Computed values

At the HSE06-D3(BJ)//r2SCAN+rVV10 level, the reaction MoF5* + H2 → MoHF4* + HF on amorphous MoO3 with 4.1 OH/nm² (native-oxide model for Mo) after O-H* + MoF6 → O-MoF5* + HF (lateral cell area: 1.46 nm²) (remark: not checked against measurements; one patch of a glass that a learned potential made; the precursor's own reaction is doubtful) shows a reaction energy (from the separated reactants to the separated products) of 0.85 eV.
According to transition-state theory on optB88-vdW//r2SCAN+rVV10, the reaction HfCl4 → HfCl3* + Cl* at a full inhibitor layer of trimethoxy(propyl)silane (bound by Si(nPr)(OMe)3 → SiC6H15O3* + ½ H2; 1.9 per nm²) on clean Ru(0001) (1.57 nm² supercell, gas pressure 10 Pa) (remark: not checked against measurements; from a constrained structure, not a true saddle; the inhibitors move aside, over an unknown barrier; the top may be a constrained point on the way into the layer; with estimated vibrations) has a log10 of the net rate per site in s⁻¹, ignoring competing reactions (250 °C) of -0.1 and a log10 of the net rate per site in s⁻¹, ignoring competing reactions (350 °C) of -0.5.